Calculated properties

PbSnO2 (R3m), -3% biaxial strain in the (0001) plane / HSE06@PBE / calculated minimum direct energy gap: 1.819 eV
SnGe₃SSe₃ (Pm, monoclinic), under uniaxial strain of +3.6% in the [010] direction / GW (G0W0 from PBE) / calculated minimum direct energy gap: 1.049 eV
HScO2 (Pnma), on the lattice of HFeO2 / PBE / calculated minimum direct energy gap: 4.801 eV
CdI₂, atomically thin sheet / PBE / calculated minimum direct energy gap: 2.648 eV